{"formula": "N on O's site near the interface of amorphous SiO2 on amorphous InGaZnO4 (model 2)", "case": "1.5 Å into the amorphous InGaZnO4 from interface 1", "xc": "r2SCAN meta-GGA", "remark": "one site in one model; a metastable level in HSE06; the glass itself may hold the carrier; a nearby site is lower; a lower state of another sort isn't counted; includes a wider rearrangement of the stack; an unsure charge correction; the same calculation in HSE06 missed its lab check", "ε(+3/+2) − E_VBM, a-InGaZnO4 [eV]": 0.20}
{"formula": "V_O with added N near the a-Al2O3/a-InGaZnO4 interface", "case": "6.6 Å into the amorphous InGaZnO4 from interface 2", "xc": "HSE06 hybrid DFT", "remark": "one site in one model; one charge is only metastable; the glass itself may hold the carrier; the defect moves or rebonds away from this site; includes a wider rearrangement of the stack; an unsure charge correction; this method missed its lab check", "ε(+4/+3) − E_VBM, a-InGaZnO4 [eV]": 2.74}